Simulation summary

Crystal & System & Functional & Remark & Result \\
\hline
sublimation 1/2 In2(C6H12NO)2(Me)4(s) → InC8H18NO(g) (C6H12NO has SMILES CC([O-])=NC(C)(C)C) & molecular crystal, space group P-1, hypothetical packing copied from the Al analogue & rev-vdW-DF2 & this method missed its lab check on differences between like compounds; this functional's sublimation energies depend on the pseudopotentials & static sublimation energy (no vibrations) 101.4 kJ/mol; sublimation enthalpy at 298 K 95.7 kJ/mol \\
solid Ba(C5Me5)2(thf)2 & crystalline molecular solid, C2/c symmetry, primitive-cell Z = 4 & rev-vdW-DF2 & this method missed its lab check on differences between like compounds; this functional's sublimation energies depend on the pseudopotentials & static sublimation energy (no vibrations) 188.5 kJ/mol; sublimation enthalpy at 298 K (estimated as the static energy minus 2RT) 183.5 kJ/mol; energy to separate the crystal into unrelaxed molecules 202.1 kJ/mol; energy change of a free molecule on relaxing from its shape in the crystal -13.7 kJ/mol \\
solid Hf(C6H6NO)2(NMe2)2 (C6H6NO has SMILES Cc1cccc([O-])n1) & molecular crystal, SG P$\bar{1}$, 2 f.u./primitive cell, hypothetical packing modeled on the Ti analog & PBE0-D4//rev-vdW-DF2 & the same calculation in rev-vdW-DF2 missed its lab check on differences between like compounds & static sublimation energy (no vibrations) 116.0 kJ/mol; sublimation enthalpy at 298 K (estimated as the static energy minus 2RT) 111.0 kJ/mol; D4 dispersion part of the static sublimation energy 129.5 kJ/mol \\
solid Co(C7H10N2)2(C8H5F3NO)2 (C7H10N2 has SMILES CN(C)c1ccncc1, C8H5F3NO has SMILES [O-]C(=Cc1ccccn1)C(F)(F)F) & P$\bar{1}$ phase, molecular solid, 1 formula unit in each primitive cell & PBE0-D4//rev-vdW-DF2 & the same calculation in rev-vdW-DF2 missed its lab check on differences between like compounds; a free molecule has an imaginary mode & static sublimation energy (no vibrations) 207.6 kJ/mol; sublimation enthalpy at 298 K 202.6 kJ/mol; D4 dispersion part of the static sublimation energy 208.4 kJ/mol \\
solid Ga(C3H9As)Br3 (C3H9As has SMILES C[As](C)C) & crystalline molecular solid, P21/m symmetry, primitive-cell Z = 2 & r²SCAN+rVV10//rev-vdW-DF2 & the same calculation in rev-vdW-DF2 missed its lab check on differences between like compounds & static sublimation energy (no vibrations) 115.5 kJ/mol; sublimation enthalpy at 298 K 111.2 kJ/mol \\
solid Mo(C5H8N2)2(C5H7N2)2(NtBu)2 (C5H8N2 has SMILES Cc1cc(C)[nH]n1, C5H7N2 has SMILES Cc1cc(C)[n-]n1) & molecular crystal, space group Pc, 2 formula units per primitive cell & r²SCAN-D4//rev-vdW-DF2 & the same calculation in rev-vdW-DF2 missed its lab check on differences between like compounds & static sublimation energy (no vibrations) 155.3 kJ/mol; sublimation enthalpy at 298 K (estimated as the static energy minus 2RT) 150.3 kJ/mol; D4 dispersion part of the static sublimation energy 110.6 kJ/mol \\
solid Fe(C4H6)(CO)3 (C4H6 has SMILES C=CC=C) & molecular crystal, space group P212121 & rev-vdW-DF2 & this method missed its lab check on differences between like compounds; this functional's sublimation energies depend on the pseudopotentials & static sublimation energy (no vibrations) 72.8 kJ/mol; sublimation enthalpy at 298 K 67.4 kJ/mol; energy to separate the crystal into unrelaxed molecules 73.7 kJ/mol; energy change of a free molecule on relaxing from its shape in the crystal -0.9 kJ/mol \\
solid Ag(C9H27Si4)(C11H20N2) (C9H27Si4 has SMILES C[Si](C)(C)[Si-]([Si](C)(C)C)[Si](C)(C)C, C11H20N2 has SMILES CC(C)(C)n1[c-][n+](C(C)(C)C)cc1) & molecular crystal, space group P21/c, 4 formula units per primitive cell & r²SCAN-D4//rev-vdW-DF2 & the same calculation in rev-vdW-DF2 missed its lab check on differences between like compounds & static sublimation energy (no vibrations) 143.0 kJ/mol; sublimation enthalpy at 298 K (estimated as the static energy minus 2RT) 138.1 kJ/mol; D4 dispersion part of the static sublimation energy 96.6 kJ/mol \\
solid Sn(OCH2tBu)2 & molecules joined by long bonds, space group P1, 2 formula units per primitive cell & r²SCAN+rVV10//rev-vdW-DF2 & the same calculation in rev-vdW-DF2 missed its lab check on differences between like compounds; the molecule's bonding changes as it leaves the crystal & static sublimation energy (no vibrations) 184.7 kJ/mol; sublimation enthalpy at 298 K 180.7 kJ/mol \\
solid Cu(C5H7O2)2 & crystalline molecular solid, P21/c symmetry, primitive-cell Z = 2 & r²SCAN+rVV10//rev-vdW-DF2 & the same calculation in rev-vdW-DF2 missed its lab check on differences between like compounds & static sublimation energy (no vibrations) 141.9 kJ/mol; sublimation enthalpy at 298 K 137.6 kJ/mol \\
solid C8H20GeN2O2 (SMILES CN(C)CC[O][Ge][O]CCN(C)C) & crystal type: molecular, space group: P212121, formula units per primitive cell: 8 & r²SCAN-D4//rev-vdW-DF2 & the same calculation in rev-vdW-DF2 missed its lab check on differences between like compounds & static sublimation energy (no vibrations) 90.6 kJ/mol; sublimation enthalpy at 298 K (estimated as the static energy minus 2RT) 85.6 kJ/mol; D4 dispersion part of the static sublimation energy 53.4 kJ/mol \\
sublimation 1/2 Ga2(NEt2)2H4(s) → GaC4H12N(g) & molecular crystal, SG P21/c, 2 f.u./primitive cell, hypothetical packing modeled on the Al analog & rev-vdW-DF2 & this method missed its lab check on differences between like compounds; this functional's sublimation energies depend on the pseudopotentials & static sublimation energy (no vibrations) 134.5 kJ/mol; sublimation enthalpy at 298 K (estimated as the static energy minus 2RT) 129.6 kJ/mol \\
solid Sn(tBu)2(S2CNMe2)Cl & molecular crystal, space group P21/c, 4 formula units per primitive cell, an ordered model of a disordered crystal & r²SCAN-D4//rev-vdW-DF2 & the same calculation in rev-vdW-DF2 missed its lab check on differences between like compounds & static sublimation energy (no vibrations) 120.9 kJ/mol; sublimation enthalpy at 298 K (estimated as the static energy minus 2RT) 116.0 kJ/mol; D4 dispersion part of the static sublimation energy 71.1 kJ/mol \\
solid Cu4(C9H18N3)2(hmds)2 (C9H18N3 has SMILES CCN(CC)C(=[N-])N1CCCC1) & P$\bar{1}$ phase, molecular solid, 1 formula unit in each primitive cell & PBE0-D4//rev-vdW-DF2 & the same calculation in rev-vdW-DF2 missed its lab check on differences between like compounds & static sublimation energy (no vibrations) 195.2 kJ/mol; sublimation enthalpy at 298 K (estimated as the static energy minus 2RT) 190.3 kJ/mol; D4 dispersion part of the static sublimation energy 222.5 kJ/mol \\
the sublimation Al2(C4H7O2)2(Et)4(s) → Al2(C4H7O2)2(Et)4(g) (C4H7O2 has SMILES CC(=O)C(C)[O-]) & molecular crystal, space group P-1, 2 formula units per primitive cell, an ordered model of a disordered crystal & PBE0-D4//rev-vdW-DF2 & the same calculation in rev-vdW-DF2 missed its lab check on differences between like compounds & static sublimation energy (no vibrations) 132.5 kJ/mol; sublimation enthalpy at 298 K (estimated as the static energy minus 2RT) 127.6 kJ/mol; D4 dispersion part of the static sublimation energy 119.2 kJ/mol \\
solid Cd(Me)2 & crystalline molecular solid, P21/c symmetry, primitive-cell Z = 4 & r²SCAN+rVV10//rev-vdW-DF2 & the same calculation in rev-vdW-DF2 missed its lab check on differences between like compounds & static sublimation energy (no vibrations) 64.9 kJ/mol; sublimation enthalpy at 298 K 60.0 kJ/mol \\